Simulation summary

Formula & Symmetry & Method & G-modulus [GPa] & Tensile modulus [GPa] \\
\hline
yttrium manganese boride (YMnB$_2$) & Pnma & GGA-PBEsol & 132 & 319 \\